silicon titanium aluminum boron oxide glass (Ti/(Si+Ti+Al+B) = 0.22, Al/(Si+Ti+Al+B) = 0.21, B/(Si+Ti+Al+B) = 0.06)
functional: DFT (r2SCAN)
remark: a learned potential made the glass
static dielectric constant: 6.33

hafnium aluminum titanium silicon oxide glass (Al/(Hf+Al+Ti+Si) = 0.24, Ti/(Hf+Al+Ti+Si) = 0.23, Si/(Hf+Al+Ti+Si) = 0.17)
functional: r2SCAN+rVV10
remark: a learned potential made the glass
density: 5.656 g/cm³
Young's modulus: 125 GPa
mean coordination of the cations: 5.40
mean bond length: 1.949 Å
formation energy: -3.36 eV/atom